Simulation summary

formula; space group; case; functional; remark; result; lab value
SiO2; P6222; -; DFT-r2SCAN; -; "D_calc 2.437 g/cm3; mean nearest-neighbour (NN) spacing 1.608 angstrom; unit cell dimension a 5.059 angstrom; cell length c 5.541 angstrom; closest interatomic contact involving silicon 1.608 angstrom"; density 2.533 g/cm³ (β-quartz), a = 5.01, c = 5.47 Å (β-quartz)
orthorhombic HfV2C2; Immm, No. 71; -; DFT-r2SCAN; -; "D_calc 8.400 g/cm3; mean nearest-neighbour (NN) spacing 2.062 angstrom; unit cell dimension a 3.092 angstrom; b-axis length 3.992 angstrom; cell length c 9.748 angstrom; mean bond length between the Hf site and its 4 nearest neighbours 2.261 angstrom"; -
tetragonal NpAu2Ge2; I4/mmm, No. 139; -; DFT-PBEsol; not the ground state; "D_calc 13.43 g/cm3; mean nearest-neighbour (NN) spacing 2.635 angstrom; unit cell dimension a 4.225 angstrom; cell length c 10.75 angstrom; mean bond length between the Ge site and its 5 nearest neighbours 2.548 angstrom"; -
Pb2CdSnTe4; F222; -; DFT-r2SCAN; -; "D_calc 7.382 g/cm3; mean nearest-neighbour (NN) spacing 3.101 angstrom"; -
trigonal WMo2TaSe8; P3m1, No. 156; -; rVV10; -; "D_calc 7.565 g/cm3; mean nearest-neighbour (NN) spacing 2.586 angstrom; unit cell dimension a 3.392 angstrom; cell length c 26.18 angstrom; mean bond length between the Ta site and its 6 nearest neighbours 2.612 angstrom"; -
Nb3W7; C2/m; -; DFT-r2SCAN; -; "D_calc 15.79 g/cm3; mean nearest-neighbour (NN) spacing 2.761 angstrom; unit cell dimension a 13.59 angstrom; b-axis length 4.535 angstrom; cell length c 5.551 angstrom; angle β between the conventional lattice vectors a and c 105.8 degrees"; -
Co4AgRu5; P4/mmm; -; DFT-PBEsol; -; "D_calc 11.36 g/cm3; mean nearest-neighbour (NN) spacing 2.524 angstrom; unit cell dimension a 2.590 angstrom; cell length c 18.50 angstrom; d_avg (Ru site to first-shell neighbours) 2.540 angstrom"; -
tetragonal MnPd8; I4/mmm, No. 139; collinear AFM, moments changing sign from one (101) plane to the next; DFT-PBEsol; -; "D_calc 11.59 g/cm3; mean nearest-neighbour (NN) spacing 2.704 angstrom"; -
tetragonal Ni5Sn2; P4/mmm, No. 123; -; DFT-PBEsol; -; "D_calc 9.149 g/cm3; mean nearest-neighbour (NN) spacing 2.558 angstrom; unit cell dimension a 3.673 angstrom; cell length c 7.144 angstrom; d_avg (Ni site to first-shell neighbours) 2.578 angstrom"; -
Ti8PdAuZn2; I4/mmm; -; DFT-r2SCAN; -; "D_calc 6.954 g/cm3; mean nearest-neighbour (NN) spacing 2.772 angstrom; unit cell dimension a 4.252 angstrom; cell length c 21.59 angstrom; mean bond length between the Au site and its 12 nearest neighbours 2.876 angstrom"; -
hexagonal Li6AsP; P-6m2, No. 187; -; DFT-PBEsol; -; "D_calc 2.035 g/cm3; mean nearest-neighbour (NN) spacing 2.483 angstrom; unit cell dimension a 4.269 angstrom; cell length c 7.625 angstrom; mean bond length between the P site and its 11 nearest neighbours 2.636 angstrom"; -
trigonal Ba2PbScTi2O9; P-3m1, No. 164; -; DFT-r2SCAN; -; "D_calc 6.454 g/cm3; mean nearest-neighbour (NN) spacing 2.138 angstrom; unit cell dimension a 5.705 angstrom; cell length c 6.996 angstrom; mean bond length between the Pb site and its 12 nearest neighbours 2.840 angstrom"; -
tetragonal HfIrSb; P42/mmc, No. 131; -; DFT-r2SCAN; -; "D_calc 12.76 g/cm3; mean nearest-neighbour (NN) spacing 2.752 angstrom"; -
tetragonal Ti3Mo5; P4/mmm, No. 123; -; DFT-r2SCAN; -; "D_calc 8.222 g/cm3; mean nearest-neighbour (NN) spacing 2.698 angstrom; unit cell dimension a 3.145 angstrom; cell length c 12.73 angstrom; closest interatomic contact involving molybdenum 2.662 angstrom"; -
orthorhombic CF4; Fdd2, No. 43; -; rev-vdW-DF2; -; "D_calc 2.234 g/cm3; mean nearest-neighbour (NN) spacing 1.342 angstrom"; -
AgNaIn2Te4; Pmm2; -; DFT-PBEsol; -; "D_calc 5.186 g/cm3; mean nearest-neighbour (NN) spacing 2.795 angstrom"; -
tetragonal HfNb2Cu; P4/mmm, No. 123; -; DFT-PBEsol; -; "D_calc 10.48 g/cm3; mean nearest-neighbour (NN) spacing 2.764 angstrom; unit cell dimension a 2.819 angstrom; cell length c 8.533 angstrom; mean bond length between the Nb site and its 13 nearest neighbours 2.958 angstrom"; -
orthorhombic BiInO3; Pcca, No. 54; -; DFT-HSE06; -; "D_calc 7.790 g/cm3; mean nearest-neighbour (NN) spacing 2.088 angstrom; unit cell dimension a 5.545 angstrom; b-axis length 5.440 angstrom; cell length c 10.51 angstrom; mean bond length between the In site and its 4 nearest neighbours 2.067 angstrom"; -
FeSi-type CrGe; -; (001) biaxial strain, ε = -3%; DFT-PBEsol; -; "D_calc 8.270 g/cm3; mean nearest-neighbour (NN) spacing 2.355 angstrom; minimum first-shell coordination distance d_min of Ge 2.355 angstrom; longest Ge bond length in the first coordination shell 2.956 angstrom; strain perpendicular to the (001) plane 2.437 %"; -
trigonal NbSiC2; P3m1, No. 156; -; DFT-r2SCAN; -; "D_calc 4.894 g/cm3; mean nearest-neighbour (NN) spacing 1.960 angstrom; unit cell dimension a 3.223 angstrom; cell length c 27.35 angstrom; mean bond length between the Nb site and its 4 nearest neighbours 2.078 angstrom"; -
CaMn2NbO6; P1; -; DFT-HSE06; -; "D_calc 4.724 g/cm3; mean nearest-neighbour (NN) spacing 1.965 angstrom; unit cell dimension a 5.196 angstrom; b-axis length 5.294 angstrom; cell length c 5.707 angstrom; mean bond length between the Ca site and its 6 nearest neighbours 2.369 angstrom"; -
rhombohedral Pb3Zn2S4Se; R3m, No. 160; -; DFT-PBEsol; -; "D_calc 7.221 g/cm3; mean nearest-neighbour (NN) spacing 2.702 angstrom; unit cell dimension a 3.915 angstrom; cell length c 49.87 angstrom; mean bond length between the Zn site and its 6 nearest neighbours 2.643 angstrom"; -
Y2Ge2O7; C2/c; -; DFT-r2SCAN; -; "D_calc 4.673 g/cm3; mean nearest-neighbour (NN) spacing 1.841 angstrom; unit cell dimension a 6.997 angstrom; b-axis length 9.118 angstrom; cell length c 9.902 angstrom; angle β between the conventional lattice vectors a and c 101.8 degrees"; -
monoclinic LaNa2BiS4; P2/m, No. 10; -; DFT-r2SCAN; -; "D_calc 4.401 g/cm3; mean nearest-neighbour (NN) spacing 2.875 angstrom; unit cell dimension a 7.080 angstrom; b-axis length 4.134 angstrom; cell length c 7.148 angstrom; angle β between the conventional lattice vectors a and c 109.7 degrees"; -
orthorhombic GaBAs2; Aem2, No. 39; -; r2SCAN+rVV10; -; "D_calc 4.313 g/cm3; mean nearest-neighbour (NN) spacing 2.048 angstrom; unit cell dimension a 7.472 angstrom; b-axis length 7.511 angstrom; cell length c 6.322 angstrom; d_avg (As site to first-shell neighbours) 1.963 angstrom"; -
orthorhombic Zr2MgN; Cmcm, No. 63; -; DFT-r2SCAN; -; "D_calc 5.228 g/cm3; mean nearest-neighbour (NN) spacing 2.377 angstrom; unit cell dimension a 3.286 angstrom; b-axis length 18.55 angstrom; cell length c 4.600 angstrom; mean bond length between the Mg site and its 2 nearest neighbours 2.766 angstrom"; -
trigonal InNi8CuSn2; P3m1, No. 156; -; DFT-r2SCAN; -; "D_calc 9.616 g/cm3; mean nearest-neighbour (NN) spacing 2.530 angstrom; unit cell dimension a 4.162 angstrom; cell length c 10.19 angstrom; mean bond length between the In site and its 8 nearest neighbours 2.546 angstrom"; -
trigonal In3Au2Co2Sb3; P3m1, No. 156; -; DFT-r2SCAN; -; "D_calc 9.665 g/cm3; mean nearest-neighbour (NN) spacing 2.663 angstrom; unit cell dimension a 4.239 angstrom; cell length c 13.49 angstrom; mean bond length between the Au site and its 8 nearest neighbours 2.875 angstrom"; -
Hg2SnBi5; Cm; -; DFT-PBEsol; -; "D_calc 11.28 g/cm3; mean nearest-neighbour (NN) spacing 3.111 angstrom; unit cell dimension a 9.651 angstrom; b-axis length 8.796 angstrom; cell length c 7.006 angstrom; angle β between the conventional lattice vectors a and c 129.2 degrees"; -
monoclinic TaSn3S3Se5; Pm, No. 6; -; rev-vdW-DF2; -; "D_calc 5.697 g/cm3; mean nearest-neighbour (NN) spacing 2.606 angstrom; unit cell dimension a 6.059 angstrom; b-axis length 3.716 angstrom; cell length c 13.31 angstrom; angle β between the conventional lattice vectors a and c 91.26 degrees"; -
cubic Pd7Cd; Fm-3m, No. 225; (110) biaxial strain, ε = -1.2%; DFT-r2SCAN; -; "D_calc 11.71 g/cm3; mean nearest-neighbour (NN) spacing 2.756 angstrom; minimum first-shell coordination distance d_min of Cd 2.756 angstrom; longest Cd bond length in the first coordination shell 2.829 angstrom; strain perpendicular to the (110) plane 1.411 %"; -
monoclinic Hf3Ta2N5; C2/m, No. 12; -; DFT-r2SCAN; -; "D_calc 14.37 g/cm3; mean nearest-neighbour (NN) spacing 2.207 angstrom; unit cell dimension a 10.60 angstrom; b-axis length 3.155 angstrom; cell length c 7.665 angstrom; angle β between the conventional lattice vectors a and c 119.2 degrees"; -